First-principles data

InCrBr3 in P21/c (-0.5% biaxial strain in the (001) plane) was studied in rev-vdW-DF2, where its longest distance from Cr to its first shell of neighbours equals 2.566 Å and its strain normal to the (001) plane equals 0.574 %.
trigonal Cl₆CsTiTl in P3m1 was studied in PBE, where its lowest optical phonon at the zone centre (negative if imaginary) equals 16.48 cm⁻¹.